## LiCaAs [Pnma]
a calculation of effective masses (r2SCAN on HSE06+D3's structure, without spin-orbit coupling) results
effective hole mass mh* along the direction of smallest mass: 0.19 mₑ
hole effective mass in the heaviest direction: 0.80 mₑ
splitting between the top two valence bands at the VBM: 0.18 eV
minimum interband spacing to the next-higher band over near-edge electron states: 0.00 eV
smallest energy separation to the next band among states near the valence band maximum: 0.12 eV
larger of mean me* and mean mh* at the r²SCAN level: 0.52 mₑ

## chalcopyrite zinc silicon diarsenide [I-42d, No. 122]
a calculation of effective masses (r2SCAN on HSE06's structure, without spin-orbit coupling) results
effective hole mass mh* along the direction of smallest mass: 0.27 mₑ
hole effective mass in the heaviest direction: 0.41 mₑ
splitting between the top two valence bands at the VBM: 0.15 eV
minimum interband spacing to the next-higher band over near-edge electron states: 0.16 eV
smallest energy separation to the next band among states near the valence band maximum: 0.08 eV

## monoclinic CuScSeS [C2/m, No. 12]
a calculation of effective masses (r2SCAN on HSE06's structure, without spin-orbit coupling) results
effective hole mass mh* along the direction of smallest mass: 0.26 mₑ
hole effective mass in the heaviest direction: 1.28 mₑ
splitting between the top two valence bands at the VBM: 0.10 eV
minimum interband spacing to the next-higher band over near-edge electron states: 0.19 eV
smallest energy separation to the next band among states near the valence band maximum: 0.04 eV
energy of the lowest opposite-spin conduction state above the conduction band minimum: 0.00 eV

## monoclinic KSbO2 [C2/c, No. 15]
a calculation of effective masses (r2SCAN on HSE06's structure, without spin-orbit coupling) results
effective hole mass mh* along the direction of smallest mass: 0.97 mₑ
hole effective mass in the heaviest direction: 11.09 mₑ
splitting between the top two valence bands at the VBM: 1.29 eV
minimum interband spacing to the next-higher band over near-edge electron states: 1.55 eV
smallest energy separation to the next band among states near the valence band maximum: 1.01 eV
energy of the lowest opposite-spin conduction state above the conduction band minimum: 0.00 eV

## monoclinic sodium metaantimonite [C2/c, No. 15]
a calculation of effective masses (r2SCAN on HSE06's structure, without spin-orbit coupling) results
effective hole mass mh* along the direction of smallest mass: 0.78 mₑ
hole effective mass in the heaviest direction: 2.88 mₑ
splitting between the top two valence bands at the VBM: 1.25 eV
minimum interband spacing to the next-higher band over near-edge electron states: 1.41 eV
smallest energy separation to the next band among states near the valence band maximum: 0.87 eV
larger of mean me* and mean mh* at the r²SCAN level: 1.49 mₑ

## rhombohedral LiScS2 [R-3m, No. 166]
a calculation of effective masses (r2SCAN on HSE06's structure, without spin-orbit coupling) results
effective hole mass mh* along the direction of smallest mass: 0.63 mₑ
hole effective mass in the heaviest direction: 1.38 mₑ
splitting between the top two valence bands at the VBM: 0.00 eV
minimum vertical separation between the two lowest conduction bands near the CBM (r2SCAN): 1.91 eV
smallest energy separation to the next band among states near the valence band maximum: 0.00 eV

## trigonal CaZn2As2 [P-3m1, No. 164]
a calculation of effective masses (r2SCAN on HSE06's structure, without spin-orbit coupling) results
effective hole mass mh* along the direction of smallest mass: 0.29 mₑ
hole effective mass in the heaviest direction: 0.58 mₑ
splitting between the top two valence bands at the VBM: 0.00 eV
minimum interband spacing to the next-higher band over near-edge electron states: 0.65 eV
smallest energy separation to the next band among states near the valence band maximum: 0.00 eV
larger of mean me* and mean mh* at the r²SCAN level: 0.35 mₑ

## KInS2 [R-3m]
a calculation of effective masses (r2SCAN on HSE06's structure, without spin-orbit coupling) results
effective hole mass mh* along the direction of smallest mass: 0.63 mₑ
hole effective mass in the heaviest direction: 6.68 mₑ
splitting between the top two valence bands at the VBM: 0.44 eV
minimum vertical separation between the two lowest conduction bands near the CBM (r2SCAN): 1.98 eV
smallest energy separation to the next band among states near the valence band maximum: 0.00 eV

## tetragonal CsAlTe2 [I-42d, No. 122]
a calculation of effective masses (r2SCAN on HSE06's structure, without spin-orbit coupling) results
effective hole mass mh* along the direction of smallest mass: 1.11 mₑ
hole effective mass in the heaviest direction: 2.40 mₑ
splitting between the top two valence bands at the VBM: 0.26 eV
minimum interband spacing to the next-higher band over near-edge electron states: 0.24 eV
minimum vertical separation between the two highest valence bands near the VBM (r2SCAN): 0.17 eV

## orthorhombic Na4LiAlS4 [I222, No. 23]
a calculation of effective masses (r2SCAN on HSE06's structure, without spin-orbit coupling) results
effective hole mass mh* along the direction of smallest mass: 1.53 mₑ
hole effective mass in the heaviest direction: 8.12 mₑ
splitting between the top two valence bands at the VBM: 0.42 eV
minimum vertical separation between the two lowest conduction bands near the CBM (r2SCAN): 0.90 eV
smallest energy separation to the next band among states near the valence band maximum: 0.01 eV
energy of the lowest opposite-spin conduction state above the conduction band minimum: 0.00 eV

## orthorhombic CaB3C2N [Amm2, No. 38]
a calculation of effective masses (r2SCAN on HSE06's structure, without spin-orbit coupling) results
effective hole mass mh* along the direction of smallest mass: 0.28 mₑ
hole effective mass in the heaviest direction: 1.46 mₑ
splitting between the top two valence bands at the VBM: 0.81 eV
minimum interband spacing to the next-higher band over near-edge electron states: 0.91 eV
smallest energy separation to the next band among states near the valence band maximum: 0.71 eV
larger of mean me* and mean mh* at the r²SCAN level: 0.57 mₑ

## paraelectric barium aluminum oxide
a calculation of effective masses (r2SCAN on HSE06's structure, without spin-orbit coupling) results
effective hole mass mh* along the direction of smallest mass: 1.51 mₑ
hole effective mass in the heaviest direction: 18.87 mₑ
splitting between the top two valence bands at the VBM: 0.43 eV
minimum interband spacing to the next-higher band over near-edge electron states: 1.38 eV
smallest energy separation to the next band among states near the valence band maximum: 0.00 eV

## antifluorite dilithium selenide [Fm-3m, No. 225]
a calculation of effective masses (r2SCAN on HSE06's structure, without spin-orbit coupling) results
effective hole mass mh* along the direction of smallest mass: 1.01 mₑ
hole effective mass in the heaviest direction: 1.01 mₑ
splitting between the top two valence bands at the VBM: 0.00 eV
minimum interband spacing to the next-higher band over near-edge electron states: 3.28 eV
smallest energy separation to the next band among states near the valence band maximum: 0.00 eV

## KLuS2 [R-3m]
a calculation of effective masses (r2SCAN on HSE06's structure, without spin-orbit coupling) results
effective hole mass mh* along the direction of smallest mass: 0.58 mₑ
hole effective mass in the heaviest direction: 4.51 mₑ
splitting between the top two valence bands at the VBM: 0.00 eV
minimum interband spacing to the next-higher band over near-edge electron states: 2.54 eV
smallest energy separation to the next band among states near the valence band maximum: 0.00 eV
larger of mean me* and mean mh* at the r²SCAN level: 0.82 mₑ

## tetragonal Mg6SbPN2 [P4/mmm, No. 123]
a calculation of effective masses (r2SCAN on HSE06's structure, without spin-orbit coupling) results
effective hole mass mh* along the direction of smallest mass: 0.28 mₑ
hole effective mass in the heaviest direction: 15.99 mₑ
splitting between the top two valence bands at the VBM: 0.00 eV
minimum interband spacing to the next-higher band over near-edge electron states: 0.00 eV
smallest energy separation to the next band among states near the valence band maximum: 0.00 eV
energy of the lowest opposite-spin conduction state above the conduction band minimum: 0.00 eV

## trigonal Mg2CdAs2 [P3m1, No. 156]
a calculation of effective masses (r2SCAN on HSE06's structure, without spin-orbit coupling) results
effective hole mass mh* along the direction of smallest mass: 0.16 mₑ
hole effective mass in the heaviest direction: 1.22 mₑ
splitting between the top two valence bands at the VBM: 0.19 eV
minimum interband spacing to the next-higher band over near-edge electron states: 0.88 eV
smallest energy separation to the next band among states near the valence band maximum: 0.09 eV
energy of the lowest opposite-spin conduction state above the conduction band minimum: 0.00 eV

## cubic HgAl2O4 [Fd-3m, No. 227]
a calculation of effective masses (r2SCAN on HSE06's structure, without spin-orbit coupling) results
effective hole mass mh* along the direction of smallest mass: 1.16 mₑ
hole effective mass in the heaviest direction: 1.16 mₑ
splitting between the top two valence bands at the VBM: 0.00 eV
minimum interband spacing to the next-higher band over near-edge electron states: 2.96 eV
smallest energy separation to the next band among states near the valence band maximum: 0.00 eV
energy of the lowest opposite-spin conduction state above the conduction band minimum: 0.00 eV

## trigonal YCuSe2 [P3m1, No. 156]
a calculation of effective masses (r2SCAN on HSE06's structure, without spin-orbit coupling) results
effective hole mass mh* along the direction of smallest mass: 0.62 mₑ
hole effective mass in the heaviest direction: 0.98 mₑ
splitting between the top two valence bands at the VBM: 0.00 eV
minimum interband spacing to the next-higher band over near-edge electron states: 1.82 eV
smallest energy separation to the next band among states near the valence band maximum: 0.00 eV

## ilmenite NaSbO3 [R-3]
a calculation of effective masses (r2SCAN on HSE06's structure, without spin-orbit coupling) results
effective hole mass mh* along the direction of smallest mass: 8.52 mₑ
hole effective mass in the heaviest direction: 12.7 mₑ
splitting between the top two valence bands at the VBM: 0.14 eV
minimum interband spacing to the next-higher band over near-edge electron states: 3.29 eV
smallest energy separation to the next band among states near the valence band maximum: 0.01 eV

## monoclinic barium gallate [Cm, No. 8]
a calculation of effective masses (r2SCAN on HSE06's structure, without spin-orbit coupling) results
effective hole mass mh* along the direction of smallest mass: 1.08 mₑ
hole effective mass in the heaviest direction: 25.02 mₑ
splitting between the top two valence bands at the VBM: 0.34 eV
minimum interband spacing to the next-higher band over near-edge electron states: 2.77 eV
smallest energy separation to the next band among states near the valence band maximum: 0.09 eV
energy of the lowest opposite-spin conduction state above the conduction band minimum: 0.00 eV

## monoclinic In2GeSiO6 [C2, No. 5]
a calculation of effective masses (r2SCAN on HSE06's structure, without spin-orbit coupling) results
effective hole mass mh* along the direction of smallest mass: 2.40 mₑ
hole effective mass in the heaviest direction: 6.21 mₑ
splitting between the top two valence bands at the VBM: 1.54 eV
minimum interband spacing to the next-higher band over near-edge electron states: 0.67 eV
smallest energy separation to the next band among states near the valence band maximum: 0.22 eV
energy of the lowest opposite-spin conduction state above the conduction band minimum: 0.00 eV

## tetragonal KHf2N3 [I4/mmm, No. 139]
a calculation of effective masses (r2SCAN on HSE06's structure, without spin-orbit coupling) results
effective hole mass mh* along the direction of smallest mass: 0.47 mₑ
hole effective mass in the heaviest direction: 1.34 mₑ
splitting between the top two valence bands at the VBM: 0.00 eV
minimum interband spacing to the next-higher band over near-edge electron states: 1.65 eV
smallest energy separation to the next band among states near the valence band maximum: 0.00 eV

## CdGeO3 [P-31c]
a calculation of effective masses (r2SCAN on HSE06's structure, without spin-orbit coupling) results
effective hole mass mh* along the direction of smallest mass: 2.24 mₑ
hole effective mass in the heaviest direction: 4.19 mₑ
splitting between the top two valence bands at the VBM: 0.03 eV
minimum interband spacing to the next-higher band over near-edge electron states: 2.57 eV
smallest energy separation to the next band among states near the valence band maximum: 0.00 eV
energy of the lowest opposite-spin conduction state above the conduction band minimum: 0.00 eV

## monoclinic Li5Cd2O4 [P2/c, No. 13]
a calculation of effective masses (r2SCAN on HSE06's structure, without spin-orbit coupling) results
effective hole mass mh* along the direction of smallest mass: 0.75 mₑ
splitting between the top two valence bands at the VBM: 1.47 eV
minimum interband spacing to the next-higher band over near-edge electron states: 0.46 eV
smallest energy separation to the next band among states near the valence band maximum: 1.24 eV
energy of the lowest opposite-spin conduction state above the conduction band minimum: 0.00 eV
magnitude of the exchange splitting of the valence band edge: 0.00 eV